Computed values

compound & case & theory & remark & core-level Ru 3d5/2 binding-energy shift (relative to Ru bonded to 10 C in gaseous RuCp2) [eV] \\
\hline
OH-terminated α-cristobalite SiO$_{2}$(101) bearing 4.9 single Si–OH groups per square nanometer & Ru atom (in CHO2Ru; bonded to 2 O, and to 2 O of the surface) of the adsorbed product of the step O-Ru(C5H5)* + HCOOH → O-Ru(O2CH)* + CpH (earlier: RuCp2 binds at O-H and loses Cp as CpH), adsorbed at a surface density of 0.61 × 10¹⁴ per cm² & HSE06 ΔSCF on r²SCAN+rVV10 geometries & not checked against measurements; the product may have lower forms; about the mean of a spin-split line; less sure for a transition metal in a compound & 2.34 \\